| Crystal | Space group | Method | Result |
|---|---|---|---|
| CoMgO3 | Pnma | r2SCAN+U | calculated lowest direct bandgap 0.81 eV |
| MoTiZrO6 | Pc | HSE | calculated lowest direct bandgap 1.34 eV |
| KCrO6I | P2_1/c | HSE | calculated lowest direct bandgap 4.16 eV; bandgap calculated with spin–orbit coupling (SOC) 4.13 eV; calculated minimum direct band gap with spin-orbit coupling 4.14 eV |
| VMgSiO5 | Cc | HSE | calculated lowest direct bandgap 2.93 eV |